At the transition-state theory on HSE06-D3(BJ)//r²SCAN+rVV10 with a CCSD(T) cluster correction level, the etch step (*N)2Si(OH)2 + HF(g) → (*N)SiF(OH)2 + *NH (HF breaking the Si-N back bond; once the site has reacted with 1 H2O; the site also has a dative bond to *NH2) on β-phase Si3N4 (0001) surface functionalized with NH2 at 6.0 groups/nm² and NH at 6.0 groups/nm² (1.50 nm² slab model) (remark: r2SCAN+rVV10 missed its lab check on barriers; a higher saddle may lie on the way; a lower path may exist; includes the relief of any strain from the step before) shows a base-10 logarithm of the reaction rate in s⁻¹ per unoccupied site, starting from the gaseous reactant at 1 Torr and 250 °C of -4.1, a base-10 logarithm of the reaction rate in s⁻¹ per unoccupied site, starting from the gaseous reactant at 1 Torr and 600 °C of -1.3, a log10(k/s⁻¹) for barrier crossing from the adsorbed state at 25 °C of -10.4, a log10(k/s⁻¹) for barrier crossing from the adsorbed state at 250 °C of -0.5 and a log10(k/s⁻¹) for barrier crossing from the adsorbed state at 600 °C of 4.8. At the transition-state theory on HSE06-D3(BJ)//r²SCAN+rVV10 with a ωB97M-V cluster correction level, the reaction O-SiCl3* + H2O2 → O-SiCl2(OOH)* + HCl (co-reactant's ligand exchange; following O-H* + SiCl4 → O-SiCl3* + HCl; the grafted Si is bonded to one O of the surface) on α-cristobalite SiO2(101) slab with 4.9 single Si–OH groups per square nanometer of surface (lateral cell size 1.63 nm²) (remark: r2SCAN+rVV10 missed its lab check on barriers) shows a base-10 logarithm of the forward reaction rate (s⁻¹ per vacant site) for the gaseous reactant at 1 Torr and 100 °C of -5.3, a base-10 logarithm of the forward reaction rate (s⁻¹ per vacant site) for the gaseous reactant at 1 Torr and 200 °C of -4.2, a base-10 logarithm of the forward reaction rate (s⁻¹ per vacant site) for the gaseous reactant at 1 Torr and 300 °C of -3.5, a base-10 logarithm of the forward reaction rate (s⁻¹ per vacant site) for the gaseous reactant at 1 Torr and 400 °C of -3.0, a log10(k/s⁻¹) from the adsorbed state at 100 °C of -1.7 and a log10(k/s⁻¹) from the adsorbed state at 200 °C of 0.8. At the transition-state theory on RPBE//r²SCAN+rVV10 level, the etch step Cl2(g) → Cl (on the site's neighbour Si) + Cl (on the site's own Si), with the surface's Si-Si parted (the first reaction of Cl2 near the Si-Si back bond of (*O)(*Si)(*SiCl)SiCl; O inserted in one of its back bonds) on Si(100)-(2×1):Cl with one Cl per dimer atom (1.18 nm² slab model) (remark: r2SCAN+rVV10 missed its lab check on barriers; another bond may react more easily) shows a base-10 logarithm of the reaction rate in s⁻¹ per unoccupied site, starting from the gaseous reactant at 1 Torr and 25 °C of -18.1, a base-10 logarithm of the reaction rate in s⁻¹ per unoccupied site, starting from the gaseous reactant at 1 Torr and 250 °C of -9.2 and a base-10 logarithm of the reaction rate in s⁻¹ per unoccupied site, starting from the gaseous reactant at 1 Torr and 600 °C of -4.4. According to transition-state theory on RPBE//r²SCAN+rVV10, the ligand transfer F* + SiCl4 → Cl* + SiFCl3, which hands Cl to a top Ga atom (originally bonded to 5 F) on GaF3 (amorphous) (A = 1.39 nm² per surface cell) (remark: r2SCAN+rVV10 missed its lab check on barriers; one site of one small amorphous model) has a log10 of the rate per vacant site in s⁻¹ for barrier crossing from the gas phase, 1 Torr and 150 °C of -8.9, a log10 of the rate per vacant site in s⁻¹ for barrier crossing from the gas phase, 1 Torr and 250 °C of -7.1 and a log10 of the rate per vacant site in s⁻¹ for barrier crossing from the gas phase, 1 Torr and 350 °C of -5.8. At the transition-state theory on rev-vdW-DF2//r²SCAN+rVV10 level, the reaction NH3(g) + CH3* → NH2* + CH4(g) (exchange with a surface group; the molecule's H atom bonds to the surface group's C atom, and the rest of the molecule stays on the surface) at a surface Ga atom on otherwise clean GaN(10-10) with one In placed in the nearest top site of like kind that is not bonded to the site (N-H at a neighbouring site, 1.32 nm² periodic surface cell) (remark: not checked against measurements; a higher saddle may lie on the way; the barrier may be largely the molecule's release from another site; the saddle may be that of another motion) shows a log₁₀ of the rate of crossing the barrier from the gas, per free site, in s⁻¹, at p = 1 Torr and T = 700 °C of 2.9, a log₁₀ of the rate of crossing the barrier from the gas, per free site, in s⁻¹, at p = 1 Torr and T = 900 °C of 3.0, a log₁₀ of the rate of crossing the barrier from the gas, per free site, in s⁻¹, at p = 1 Torr and T = 1100 °C of 3.1, a log10(k/s⁻¹) from the adsorbed state at 700 °C of 7.1, a log10(k/s⁻¹) from the adsorbed state at 900 °C of 8.4 and a log10(k/s⁻¹) from the adsorbed state at 1100 °C of 9.3. According to transition-state theory on HSE06-D3(BJ)//r²SCAN+rVV10 with a CCSD(T) cluster correction, the etch step (*C)3Si• + HF(g) → (*C)3SiF + H(g) (the dangling bond taking F from HF) on 4H-SiC(0001), with one H on each top Si atom (0.98 nm² cell) (remark: this method missed its lab check on barriers; a lower path may exist; on the hexagonally stacked one of this polytype's two terraces; semilocal DFT tends to lower or remove radicals' barriers) has a base-10 logarithm of the reaction rate in s⁻¹ per unoccupied site, starting from the gaseous reactant at 1 Torr and 25 °C of -12.0, a base-10 logarithm of the reaction rate in s⁻¹ per unoccupied site, starting from the gaseous reactant at 1 Torr and 250 °C of -5.4 and a base-10 logarithm of the reaction rate in s⁻¹ per unoccupied site, starting from the gaseous reactant at 1 Torr and 600 °C of -1.7. According to transition-state theory on RPBE//r²SCAN+rVV10, the etch step (*Ge)2GeF2 + HCl(g) → (*Ge)GeClF2 + *GeH (HCl breaking the Ge-Ge back bond; once the site has reacted with 1 F2) on Ge(100)-(2×1):F with one F per dimer atom (1.28 nm² slab model) (remark: r2SCAN+rVV10 missed its lab check on barriers) has a base-10 logarithm of the reaction rate in s⁻¹ per unoccupied site, starting from the gaseous reactant at 1 Torr and 25 °C of -27.3, a base-10 logarithm of the reaction rate in s⁻¹ per unoccupied site, starting from the gaseous reactant at 1 Torr and 250 °C of -14.5 and a base-10 logarithm of the reaction rate in s⁻¹ per unoccupied site, starting from the gaseous reactant at 1 Torr and 600 °C of -7.5. At the transition-state theory on RPBE//r²SCAN+rVV10 level, the ligand transfer F* + In(CH3)3 → CH3* + InF(CH3)2, which hands CH3 to a top Zr atom (originally bonded to 6 F) on β-ZrF4(100) (1.54 nm² cell) (remark: r2SCAN+rVV10 missed its lab check on barriers; a lower path may exist; the products lie above the transition state) shows a log10 of the rate per vacant site in s⁻¹ for barrier crossing from the gas phase, 1 Torr and 150 °C of -11.6, a log10 of the rate per vacant site in s⁻¹ for barrier crossing from the gas phase, 1 Torr and 250 °C of -9.7 and a log10 of the rate per vacant site in s⁻¹ for barrier crossing from the gas phase, 1 Torr and 350 °C of -8.4. At the transition-state theory on r²SCAN+rVV10 level, the etch step (*Ge)2(*GeH)Si(OH) + HBr(g) → (*Ge)(*GeH)SiBr(OH) + *GeH (HBr breaking the Si-Ge back bond) on (100) surface of Si0.5Ge0.5 whose dimers each carry OH on silicon and H on germanium, on alternate sides of the row (at the silicon atom that originally has one 1.66 Å Si-O bond and 2.39, 2.39 and 2.46 Å Si-Ge bonds, losing the 2.39 Å bond, 1.22 nm² per cell) (remark: this method missed its lab check on barriers; one random arrangement of the alloy) shows a base-10 logarithm of the reaction rate in s⁻¹ per unoccupied site, starting from the gaseous reactant at 1 Torr and 25 °C of -3.1, a base-10 logarithm of the reaction rate in s⁻¹ per unoccupied site, starting from the gaseous reactant at 1 Torr and 250 °C of -0.9, a base-10 logarithm of the reaction rate in s⁻¹ per unoccupied site, starting from the gaseous reactant at 1 Torr and 600 °C of 0.4, a log10(k/s⁻¹) for barrier crossing from the adsorbed state at 25 °C of 0.0, a log10(k/s⁻¹) for barrier crossing from the adsorbed state at 250 °C of 5.4 and a log10(k/s⁻¹) for barrier crossing from the adsorbed state at 600 °C of 8.3. At the transition-state theory on rev-vdW-DF2//r²SCAN+rVV10 level, the etch step *TiF2 + HF(g) → *TiF2-F + H (on 1 O) (HF splitting its H-F bond) on fluorinated anatase TiO2(101), with 5.2 terminal F and 5.2 bridging F per nm² (1.16 nm² cell) (remark: not checked against measurements) shows a base-10 logarithm of the reaction rate in s⁻¹ per unoccupied site, starting from the gaseous reactant at 1 Torr and 25 °C of -12.8, a base-10 logarithm of the reaction rate in s⁻¹ per unoccupied site, starting from the gaseous reactant at 1 Torr and 250 °C of -6.4, a base-10 logarithm of the reaction rate in s⁻¹ per unoccupied site, starting from the gaseous reactant at 1 Torr and 600 °C of -3.0 and a log10(k/s⁻¹) for barrier crossing from the adsorbed state at 25 °C of -6.0. At the transition-state theory on RPBE//r²SCAN+rVV10 level, the reaction GaCl3(g) + H* → GaCl2* + HCl(g) (exchange with a surface group; the two bonds swap partners) at a surface Sn atom next to Ge on Ge(001)-(2×1):H (lateral cell area of 2.56 nm²) (remark: not checked against measurements) shows a log₁₀ of the rate of crossing the barrier from the gas, per free site, in s⁻¹, at p = 1 Torr and T = 300 °C of -5.0, a log₁₀ of the rate of crossing the barrier from the gas, per free site, in s⁻¹, at p = 1 Torr and T = 400 °C of -3.9 and a log₁₀ of the rate of crossing the barrier from the gas, per free site, in s⁻¹, at p = 1 Torr and T = 500 °C of -3.1. At the transition-state theory on rev-vdW-DF2//r²SCAN+rVV10 level, the etch step PF3(g) → F (on 1 Al) + PF2 (on 1 O) (PF3 breaking its P-F bond) on bare amorphous Al2O3 (1.11 nm² cell) (remark: not checked against measurements; one patch of a glass that a learned potential made) shows a base-10 logarithm of the reaction rate in s⁻¹ per unoccupied site, starting from the gaseous reactant at 1 Torr and 600 °C of 4.6, a log10(k/s⁻¹) for barrier crossing from the adsorbed state at 25 °C of 11.5, a log10(k/s⁻¹) for barrier crossing from the adsorbed state at 250 °C of 12.0 and a log10(k/s⁻¹) for barrier crossing from the adsorbed state at 600 °C of 12.2. According to transition-state theory on RPBE//r²SCAN+rVV10, the reaction NH3(g) → NH2* + H* (dissociative adsorption) at the two atoms of one dimer (bare As and bare As) on adsorbate-free c(4×4)β GaAs(001) (dimer at the centre of its block, simulation cell of 1.28 nm²) (remark: r2SCAN+rVV10 missed its lab check on barriers) has a log₁₀ of the rate of crossing the barrier from the gas, per free site, in s⁻¹, at p = 1 Torr and T = 400 °C of -15.0, a log₁₀ of the rate of crossing the barrier from the gas, per free site, in s⁻¹, at p = 1 Torr and T = 550 °C of -11.7 and a log₁₀ of the rate of crossing the barrier from the gas, per free site, in s⁻¹, at p = 1 Torr and T = 700 °C of -9.4. According to transition-state theory on r²SCAN+rVV10, the reaction N-H* + SiCl4 → N-SiCl3* + HCl (first ligand exchange) on TiN(111), with a full layer of NH in the places of the next N (lateral cell area of 0.93 nm²) (remark: this method missed its lab check on barriers; a higher saddle may lie on the way) has a log₁₀ of the rate of crossing the barrier from the gas, per free site, in s⁻¹, at p = 1 Torr and T = 100 °C of -9.0, a log₁₀ of the rate of crossing the barrier from the gas, per free site, in s⁻¹, at p = 1 Torr and T = 200 °C of -6.9, a log₁₀ of the rate of crossing the barrier from the gas, per free site, in s⁻¹, at p = 1 Torr and T = 300 °C of -5.5, a log₁₀ of the rate of crossing the barrier from the gas, per free site, in s⁻¹, at p = 1 Torr and T = 400 °C of -4.5, a log10(k/s⁻¹) from the adsorbed state at 100 °C of -2.8 and a log10(k/s⁻¹) from the adsorbed state at 200 °C of 0.2. At the transition-state theory on rev-vdW-DF2//r²SCAN+rVV10 level, the reaction PH3(g) → PH2* + H* (dissociative adsorption; PH2 goes to the N atom and H to the In atom) at two bonded surface atoms (bare In and bare N) on clean (10-10)-oriented InN surface (lateral cell area of 1.61 nm²) (remark: r2SCAN+rVV10 missed its lab check on barriers) shows a log₁₀ of the rate of crossing the barrier from the gas, per free site, in s⁻¹, at p = 1 Torr and T = 400 °C of 4.4, a log₁₀ of the rate of crossing the barrier from the gas, per free site, in s⁻¹, at p = 1 Torr and T = 550 °C of 3.9, a log₁₀ of the rate of crossing the barrier from the gas, per free site, in s⁻¹, at p = 1 Torr and T = 700 °C of 3.7, a log10(k/s⁻¹) from the adsorbed state at 400 °C of 6.5, a log10(k/s⁻¹) from the adsorbed state at 550 °C of 7.5 and a log10(k/s⁻¹) from the adsorbed state at 700 °C of 8.1. At the transition-state theory on ωB97M-V//r²SCAN+rVV10 level, the reaction H2(g) + CH3* → H* + CH4(g) (exchange with a surface group; the molecule's H atom bonds to the surface group's C atom, and the rest of the molecule stays on the surface) at a surface In atom on otherwise bare InAs(110) (As-H at a neighbouring site, 1.57 nm² periodic surface cell) (remark: not checked against measurements) shows a log₁₀ of the rate of crossing the barrier from the gas, per free site, in s⁻¹, at p = 1 Torr and T = 400 °C of -7.9, a log₁₀ of the rate of crossing the barrier from the gas, per free site, in s⁻¹, at p = 1 Torr and T = 550 °C of -5.9 and a log₁₀ of the rate of crossing the barrier from the gas, per free site, in s⁻¹, at p = 1 Torr and T = 700 °C of -4.5. At the transition-state theory on r²SCAN+rVV10 level, the reaction GeH4(g) → GeH3* + H* (dissociative adsorption; GeH3 goes to the N atom and H to the Al atom) at two bonded surface atoms (bare Al and bare N) on clean AlN(11-20) (1.07 nm² cell) (remark: this method missed its lab check on barriers) shows a base-10 logarithm of the forward reaction rate (s⁻¹ per vacant site) for the gaseous reactant at 1 Torr and 1100 °C of 1.9, a base-10 logarithm of the forward reaction rate (s⁻¹ per vacant site) for the gaseous reactant at 1 Torr and 1350 °C of 2.0, a base-10 logarithm of the forward reaction rate (s⁻¹ per vacant site) for the gaseous reactant at 1 Torr and 1600 °C of 2.2, a log10(k/s⁻¹) from the adsorbed state at 1100 °C of 9.5, a log10(k/s⁻¹) from the adsorbed state at 1350 °C of 9.8 and a log10(k/s⁻¹) from the adsorbed state at 1600 °C of 10.0. According to transition-state theory on HSE06-D3(BJ)//r²SCAN+rVV10, the reaction O-H* + InCp → O-In* + CpH (first ligand exchange) on hydroxylated m-HfO2(-111) (2.3 terminal OH nm⁻², 2.3 bridging OH nm⁻²) (lateral cell size 1.31 nm²) (remark: r2SCAN+rVV10 missed its lab check on barriers; other bonds change too) has a base-10 logarithm of the forward reaction rate (s⁻¹ per vacant site) for the gaseous reactant at 1 Torr and 100 °C of 3.9, a base-10 logarithm of the forward reaction rate (s⁻¹ per vacant site) for the gaseous reactant at 1 Torr and 200 °C of 3.5, a base-10 logarithm of the forward reaction rate (s⁻¹ per vacant site) for the gaseous reactant at 1 Torr and 300 °C of 3.2, a base-10 logarithm of the forward reaction rate (s⁻¹ per vacant site) for the gaseous reactant at 1 Torr and 400 °C of 3.1, a log10(k/s⁻¹) from the adsorbed state at 100 °C of 4.0 and a log10(k/s⁻¹) from the adsorbed state at 200 °C of 6.0. According to transition-state theory on RPBE//r²SCAN+rVV10, the etch step CH3F(g) → CH3 (on 1 As) + F (on 1 Ga) (CH3F breaking its C-F bond) on uncovered In0.5Ga0.5As (110) crystal face (1.46 nm² slab model) (remark: not checked against measurements; the alloy is an ordered stand-in) has a base-10 logarithm of the reaction rate in s⁻¹ per unoccupied site, starting from the gaseous reactant at 1 Torr and 25 °C of -14.1, a base-10 logarithm of the reaction rate in s⁻¹ per unoccupied site, starting from the gaseous reactant at 1 Torr and 250 °C of -7.3 and a base-10 logarithm of the reaction rate in s⁻¹ per unoccupied site, starting from the gaseous reactant at 1 Torr and 600 °C of -3.5. At the transition-state theory on ωB97M-V//r²SCAN+rVV10 level, the etch step CH3Cl(g) → CH3 (on 1 P) + Cl (on 1 Ga) (CH3Cl breaking its C-Cl bond) on GaP(110) at zero adsorbate coverage (A = 1.25 nm² per surface cell) (remark: not checked against measurements) shows a log10 of the rate per vacant site in s⁻¹ for barrier crossing from the gas phase, 1 Torr and 25 °C of -4.7, a log10 of the rate per vacant site in s⁻¹ for barrier crossing from the gas phase, 1 Torr and 250 °C of -1.9, a log10 of the rate per vacant site in s⁻¹ for barrier crossing from the gas phase, 1 Torr and 600 °C of -0.2, a log10(k/s⁻¹) from the adsorbed state at 25 °C of -3.5, a log10(k/s⁻¹) from the adsorbed state at 250 °C of 3.1 and a log10(k/s⁻¹) from the adsorbed state at 600 °C of 6.7. At the transition-state theory on r²SCAN+rVV10 level, the etch step (*C)2(*CH)CH + CH3(g) → (*C)2(*CH)C• + CH4(g) (CH3• taking H) on diamond(100)-(2×1), with one H on each dimer atom (1.01 nm² slab model) (remark: this method missed its lab check on barriers; semilocal DFT tends to lower or remove radicals' barriers) shows a base-10 logarithm of the reaction rate in s⁻¹ per unoccupied site, starting from the gaseous reactant at 1 Torr and 25 °C of -0.9, a base-10 logarithm of the reaction rate in s⁻¹ per unoccupied site, starting from the gaseous reactant at 1 Torr and 250 °C of 1.1, a base-10 logarithm of the reaction rate in s⁻¹ per unoccupied site, starting from the gaseous reactant at 1 Torr and 600 °C of 2.3 and a log10(k/s⁻¹) for barrier crossing from the adsorbed state at 25 °C of 5.1. According to transition-state theory on rev-vdW-DF2//r²SCAN+rVV10, the reaction O-GaEt2* + H2O → O-GaEt(OH)* + C2H6 (co-reactant's ligand exchange; following O-H* + GaEt3 → O-GaEt2* + C2H6; the grafted Ga is bonded to one O and one OH of the surface) on bixbyite In2O3(111) with a bridging hydroxyl coverage of 3.4 OH/nm² (lateral cell area of 1.78 nm²) (remark: r2SCAN+rVV10 missed its lab check on barriers; a higher saddle may lie on the way; the barrier may be largely the molecule's release from another site) has a log₁₀ of the rate of crossing the barrier from the gas, per free site, in s⁻¹, at p = 1 Torr and T = 200 °C of -0.6, a log₁₀ of the rate of crossing the barrier from the gas, per free site, in s⁻¹, at p = 1 Torr and T = 300 °C of -0.2, a log₁₀ of the rate of crossing the barrier from the gas, per free site, in s⁻¹, at p = 1 Torr and T = 400 °C of 0.1, a log10(k/s⁻¹) from the adsorbed state at 100 °C of -1.9, a log10(k/s⁻¹) from the adsorbed state at 200 °C of 1.3 and a log10(k/s⁻¹) from the adsorbed state at 300 °C of 3.3.